Simulation summary

r²SCAN with half a core hole gives an O atom (neighbours Zn at 1.91 Å (which has 4 O), Zn at 1.95 Å (3 O), Zn at 2.05 Å (4 O), In at 2.23 Å (5 O); 2.68 Å from the defect) at an O vacancy (charge 0; the missing O was bonded to 2 In, 1 Ga and 1 Zn; nearest metals Ga at 1.6 Å, In at 1.9 Å, Zn at 2.0 Å, In at 2.3 Å and In at 3.6 Å) in InGaZnO4 quenched into the amorphous state at 270 K ps⁻¹ (remark: such values missed their lab check; a learned potential made the glass) a shift of the onset of the O K-edge absorption (relative to the same atom without the defect) of -0.22 eV and a shift of the centroid of the O K-edge absorption (relative to the same atom without the defect) of -0.15 eV. r²SCAN with half a core hole gives an O atom (neighbours Zn at 1.93 Å (which has 4 O), Zn at 1.95 Å (4 O), In at 2.14 Å (6 O), Ga at 2.16 Å (5 O); 3.12 Å from the defect) at an O vacancy (charge 0; the missing O was bonded to 1 Ga and 2 Zn; nearest metals Ga at 1.6 Å, Zn at 1.6 Å, Zn at 2.8 Å, Zn at 3.0 Å and Zn at 3.3 Å) in amorphous In-Ga-Zn oxide (In:Ga:Zn = 2:1:1) (remark: such values missed their lab check; a learned potential made the glass) a shift of the onset of the O K-edge absorption (relative to the same atom without the defect) of 0.21 eV and a shift of the centroid of the O K-edge absorption (relative to the same atom without the defect) of 0.22 eV.